DFT results

- monoclinic Ag₂GeS₃ (Cc): PBEsol, with HSE06's band energies share of electron resistivity from LA and TA phonon scattering (nearest 5%) 5 %, electron momentum relaxation time 55 fs, electron mobility along the highest-mobility axis (full matrix elements) 560 cm2/V·s, n-type Seebeck coefficient magnitude predicted by that model for 10¹⁸ carriers/cm³ 260 uV/K, electron density-of-states effective mass (HSE06) 0.20 m₀, μ(m*_DOS/m0)^(3/2) for electrons 41 cm2/V·s
- orthorhombic BaSi₂ (Pnma): PBEsol, with HSE06's band energies share of electron resistivity from LA and TA phonon scattering (nearest 5%) 5 %, electron momentum relaxation time 18 fs, electron mobility along the highest-mobility axis (full matrix elements) 67 cm2/V·s, n-type Seebeck coefficient magnitude predicted by that model for 10¹⁸ carriers/cm³ 450 uV/K, electron density-of-states effective mass (HSE06) 1.03 m₀, μ(m*_DOS/m0)^(3/2) for electrons 53 cm2/V·s
- trigonal BaZnO₂ (P3₁21): PBEsol, with HSE06's band energies share of electron resistivity from LA and TA phonon scattering (nearest 5%) 5 %, electron momentum relaxation time 15 fs, electron mobility along the highest-mobility axis (full matrix elements) 73 cm2/V·s, n-type Seebeck coefficient magnitude predicted by that model for 10¹⁸ carriers/cm³ 330 uV/K, electron density-of-states effective mass (HSE06) 0.39 m₀, electron mobility perpendicular to the c axis in a tetragonal, trigonal or hexagonal crystal 61 cm2/V·s
- tetragonal ordered Hg₀.₅Cd₀.₂₅Zn₀.₂₅S (I4̄2m): PBEsol, with HSE06's band energies share of electron resistivity from LA and TA phonon scattering (nearest 5%) 0.00 %, electron momentum relaxation time 57 fs, electron mobility along the highest-mobility axis (full matrix elements) 740 cm2/V·s, n-type Seebeck coefficient magnitude predicted by that model for 10¹⁸ carriers/cm³ 210 uV/K, electron density-of-states effective mass (HSE06) 0.13 m₀, electron mobility perpendicular to the c axis in a tetragonal, trigonal or hexagonal crystal 740 cm2/V·s